Calculated properties

formula & functional & remark & log10(k_des/s⁻¹) at 200 °C & log10(k_des/s⁻¹) at 300 °C & log10(k_des/s⁻¹) at 400 °C \\
\hline
CH3NCH2 on the (111) surface of rhodium & detailed balance with unit sticking on rev-vdW-DF2 & this method missed its lab check on binding energies & -0.2 & 2.9 & 5.1 \\
CH2CCH2 on the (321) surface of molybdenum & detailed balance with unit sticking on RPBE//rev-vdW-DF2 & the same calculation in rev-vdW-DF2 missed its lab check on binding energies & -2.4 & 1.1 & 3.6 \\
CH3NCCH2 on the (10-11) surface of ruthenium & detailed balance with unit sticking on r2SCAN+rVV10//rev-vdW-DF2 & the same calculation in rev-vdW-DF2 missed its lab check on binding energies & -21.1 & -14.1 & -9.3 \\
SiF2 adsorbed on Ir(111) & detailed balance with unit sticking on rev-vdW-DF2 & this method missed its lab check on binding energies & -15.7 & -10.1 & -6.1 \\
SiCl3F adspecies on the Si termination of tetragonal MoSi2(112) & detailed balance with unit sticking on rev-vdW-DF2 & this method missed its lab check on binding energies & 12.6 & 13.1 & 13.4 \\
AlClF2 surface species on a RuAl(100) slab with aluminum termination & detailed balance with unit sticking on r2SCAN+rVV10//rev-vdW-DF2 & the same calculation in rev-vdW-DF2 missed its lab check on binding energies & -14.3 & -8.8 & -5.0 \\
Al(CH2CHCH2)(N(CH3)2)2 adsorbed on Al/Co-terminated CoAl(110) & detailed balance with unit sticking on rev-vdW-DF2 & this method missed its lab check on binding energies; the program warned about an electronic state & -13.6 & -7.3 & -2.9 \\
HN(CH3)2 surface species on a Mo3Si(110) slab with silicon termination & detailed balance with unit sticking on optB88-vdW//rev-vdW-DF2 & the same calculation in rev-vdW-DF2 missed its lab check on binding energies & 5.0 & 7.1 & 8.5 \\